DFT results

Task: estimate the r2SCAN+rVV10 result for P63/mmc Ti2AlN(0001) on I41/amd BaCu2O2(100).
Answer: minimum distance across the interface d$_{min}$ 2.00 Å and interface dipole Δ 2.79 eV

Q: What does r2SCAN give for TiAl2 on CdS(10-10)?
A: The interfacial energy per unit area (γ$_{int}$) is 0.49 J m⁻².

Q: What does r2SCAN+rVV10 give for a film of CdSe(10$\bar{1}$0) [P6$_{3}$mc] on WS$_{2}$(0001) [P6$_{3}$/mmc]?
A: The work of interfacial separation is 0.25 J m⁻², the minimum distance across the interface d$_{min}$ is 3.32 Å and the interface dipole Δ is 0.16 eV.

Task: estimate the r2SCAN+rVV10 result for R-3m RbHoO2(10-14) on P2/c Lu2WO6(001).
Answer: work of interfacial separation 1.69 J m⁻², minimum distance across the interface d$_{min}$ 1.92 Å and interface dipole Δ -3.20 eV

Q: What does r2SCAN+rVV10 with HSE06 band edges give for P-3m1 Zr5Te6(11-20) on I-42d SiO2(110) (remark: this method failed a lab check: a barrier's change between two metals on one substrate)?
A: The n-type barrier height is 2.85 eV and the p-type barrier height is 4.98 eV.

Q: What does r2SCAN give for the AlN(0001)–HfZn$_{2}$ interface?
A: The interfacial energy per unit area (γ$_{int}$) is 0.77 J m⁻².

Q: What does r2SCAN+rVV10 give for a film of Na$_{2}$Te(110) [Fm$\bar{3}$m] on BaTiO$_{3}$(110) [P4mm]?
A: The work of interfacial separation is 0.94 J m⁻², the minimum distance across the interface d$_{min}$ is 2.18 Å and the interface dipole Δ is 0.06 eV.

Q: What does r2SCAN+rVV10 give for a film of Mo(110) [Im$\bar{3}$m] on Po(110) [Pm$\bar{3}$m]?
A: The work of interfacial separation is 2.64 J m⁻², the minimum distance across the interface d$_{min}$ is 2.76 Å and the contact potential across the interface is 0.15 eV.

Task: estimate the r2SCAN+rVV10 with HSE06 band edges result for a film of BaWO$_{4}$(101) [I4$_{1}$/a] on ScPO$_{4}$(100) [I4$_{1}$/amd].
Answer: band offset VBM(BaWO$_{4}$) − VBM(ScPO$_{4}$) -0.26 eV and band offset CBM(BaWO$_{4}$) − CBM(ScPO$_{4}$) -0.75 eV

Q: What does r2SCAN give for crystalline NbC/a-HfSiO$_{4}$ (remark: a learned potential made the glass; this method failed its lab check)?
A: The gate electrode EWF is 4.562 eV.

Q: What does r2SCAN+rVV10 with HSE06 band edges give for Pca21 PtGeSe(010) on P-4m2 InGaAs2(001) [zincblende (100)]?
A: The band offset VBM(PtGeSe) − VBM(InGaAs$_{2}$) is -0.45 eV and the band offset CBM(PtGeSe) − CBM(InGaAs$_{2}$) is -0.11 eV.

Task: estimate the r2SCAN+rVV10 result for P213 CoSi(100) on I4/mmm Ba2HfS4(001).
Answer: minimum distance across the interface d$_{min}$ 2.35 Å and interface dipole Δ 1.50 eV

Task: estimate the r2SCAN result for the Si(111)–ScSi interface, with interfacial Hf.
Answer: interfacial energy per unit area (γ$_{int}$) 0.58 J m⁻²

Task: estimate the HSE06 result for a film of CuInS$_{2}$(110) [I$\bar{4}$2d] on Si$_{3}$Ge(112) [P$\bar{4}$m2] [diamond structure (110)] (remark: not checked against measurements).
Answer: band offset VBM(CuInS$_{2}$) − VBM(Si$_{3}$Ge) -0.72 eV and band offset CBM(CuInS$_{2}$) − CBM(Si$_{3}$Ge) -0.37 eV

Q: What does r2SCAN+rVV10 give for a film of AlAs(110) [F$\bar{4}$3m] on AlInP$_{2}$(100) [P$\bar{4}$m2] [zincblende (110)], fit 3?
A: The work of separation (WoS) is 1.16 J m⁻², the closest atomic contact across the interface is 2.34 Å and the interface dipole Δ is -0.13 eV.

Q: What does r2SCAN give for Pd3Mo on amorphous ZrO2 (remark: a learned potential made the glass)?
A: The work function Φ of the detached electrode is 4.629 eV and the ideal work of separation with unrelaxed surfaces is 1.313 J m⁻².

Task: estimate the r2SCAN+rVV10 result for Cmcm BaCu4S3(010) on P-6m2 InSe(0001).
Answer: work of interfacial separation 0.35 J m⁻², minimum distance across the interface d$_{min}$ 3.40 Å and interface dipole Δ -1.31 eV

Q: What does r2SCAN give for crystalline Nb$_{3}$ZrN$_{4}$/a-HfO$_{2}$, with 7 interfacial O atoms per nm² (remark: a learned potential made the glass; this method failed its lab check)?
A: The gate electrode EWF is 4.870 eV.

Q: What does r2SCAN+rVV10 with HSE06 band edges give for MoS$_{2}$(0001) [R3m] with a TaTe$_{4}$(100) [P4/mcc] overlayer (remark: this method failed a lab check: a barrier's change between two metals on one substrate)?
A: The n-type barrier height is 0.68 eV and the p-type barrier height is 0.73 eV.

Q: What does r2SCAN give for Ge substituting for Si at the Ti$_{5}$Si$_{3}$(0001)/Si(111) interface (incorporated dose: 1.95x10^14 at/cm2) (remark: another sort of site lies lower; the contact is strongly strained; an idealized interface; this method failed its lab check)?
A: The energy on the substitutional site in the interior of Si relative to the main interface site is 0.10 eV, the energy at the substitutional site in the sixth Si atomic layer relative to the main interface site is 0.09 eV, the ΔE (substituting for Si in Si atomic layer 3, relative to the main interface site) is 0.08 eV, the energy difference ΔE (substitutional site in the 2nd Si atomic plane minus main interfacial site) is 0.00 eV, the ΔE vs. main interface site (Si site, atomic layer 1 of Si) is 0.08 eV and the relative energy of the interface interstitial (main interface site as zero) is -0.31 eV.

Q: What does r2SCAN give for the GaN(0001)–ScIr$_{2}$ interface?
A: The interfacial energy per unit area (γ$_{int}$) is 0.96 J m⁻².

Task: estimate the r2SCAN with HSE06 band edges result for the c-BN(001)–Ti$_{3}$SiC$_{2}$ interface (remark: this method failed its lab check).
Answer: n-type barrier height 2.02 eV and p-type barrier height 3.76 eV

Q: What does r2SCAN give for Al on BP(001)?
A: The interfacial energy per unit area (γ$_{int}$) is 1.32 J m⁻².

Task: estimate the r2SCAN+rVV10 with HSE06 band edges result for a film of AlN(11$\bar{2}$0) [P6$_{3}$mc] on Ba$_{4}$As$_{2}$O(001) [I4/mmm].
Answer: band offset VBM(AlN) − VBM(Ba$_{4}$As$_{2}$O) -2.67 eV and band offset CBM(AlN) − CBM(Ba$_{4}$As$_{2}$O) 1.84 eV

Task: estimate the r2SCAN+rVV10 result for a film of CuAlS$_{2}$(110) [I$\bar{4}$2d] on YF$_{3}$(010) [Pnma].
Answer: work of interfacial separation 0.58 J m⁻², minimum distance across the interface d$_{min}$ 1.72 Å and interface dipole Δ 0.90 eV

Q: What does r2SCAN+rVV10 give for epitaxial ZrO2 on Si(001) (remark: not checked against measurements)?
A: The clamped-ion relative permittivity of the film in the thickness direction is 4.90.

Task: estimate the r2SCAN+rVV10 result for a film of PrH$_{2}$(110) [Fm$\bar{3}$m] on La$_{2}$Zr$_{2}$O$_{7}$(110) [Fd$\bar{3}$m] (remark: this method failed a lab check: work of separation).
Answer: work of interfacial separation 1.40 J m⁻²

Task: estimate the r2SCAN+rVV10 result for a film of WN(10$\bar{1}$0) [P$\bar{6}$m2] on Cu$_{2}$CdGeTe$_{4}$(001) [I$\bar{4}$2m].
Answer: minimum distance across the interface d$_{min}$ 1.96 Å and interface dipole Δ 0.26 eV

Task: estimate the r2SCAN with hybrid band edges result for the a-Ti$_{0.6}$Si$_{0.4}$O$_{1.71}$N$_{0.19}$/4H-SiC heterojunction (remark: a learned potential made the glass; this method failed a lab check: barrier for electrons).
Answer: band offset CBM(Ti$_{0.6}$Si$_{0.4}$O$_{1.71}$N$_{0.19}$) − CBM(4H-SiC) 0.144 eV

Q: What does r2SCAN+rVV10 give for a film of Ti$_{2}$AlN(0001) [P6$_{3}$/mmc] on InGaP$_{2}$(100) [P$\bar{4}$m2] [zincblende (110)] (remark: this method failed a lab check: work of separation)?
A: The work of interfacial separation is 3.18 J m⁻².

Task: estimate the r2SCAN+rVV10 with HSE06 band edges result for a Nb(110)/La$_{2}$O$_{3}$(0001) stack.
Answer: n-type barrier height 1.04 eV

Q: What does r2SCAN+rVV10 give for a film of Bi$_{2}$TeO$_{6}$(010) [Cmce] on Y$_{3}$TaO$_{7}$(010) [C222$_{1}$]?
A: The work of interfacial separation is 1.65 J m⁻², the minimum distance across the interface d$_{min}$ is 2.11 Å and the interface dipole Δ is 0.44 eV.